With r2SCAN, we obtain for Mo6Se7 (P1) a net magnetization of 0.0 μ_B/atom.

Calculations on C15 LaPt2 (Fd-3m) with r2SCAN yield a net magnetization of 0.0 μ_B/atom.

With HSE06, we obtain for Sn6SiO8 (P63mc) a net magnetization of 0.0 μ_B/atom.

With r2SCAN, we obtain for Hf4O7(TeO3) (P21) a net magnetization of 0.0 μ_B/atom.

Calculations on ZrAs (R3m) with PBEsol yield a net magnetization of 0.0 μ_B/atom.

Calculations on CdMg4S5 (P6_3/mmc) with r2SCAN+rVV10 yield a net magnetization of 0.0 μ_B/atom.

With PBE0, we obtain for VHf7Sr16O32 (P2/m) (remark: the magnetic order is undecided) a net magnetization of 0.0 μ_B/atom.

With r2SCAN, we obtain for rhombohedral DyOF (remark: 4f moments left out) a net magnetization of 0.0 μ_B/atom.

With r2SCAN+rVV10, we obtain for Bi2Ca6S9 (P-31m) a net magnetization of 0.0 μ_B/atom.

Calculations on V16BeAg8Ca3O48 (P1) with r2SCANh yield a net magnetization of 0.0 μ_B/atom.

With r2SCAN, we obtain for Rh2FeMg (Fm-3m) a net magnetization of 1.1 μ_B/atom.

Calculations on Au3SrRb (Cmcm) with r2SCAN yield a net magnetization of 0.0 μ_B/atom.